Computed values

r2SCAN run on GaInTe3 [C2/m] finished: mean first-shell distance ⟨R⟩ for the Te site = 2.855 Å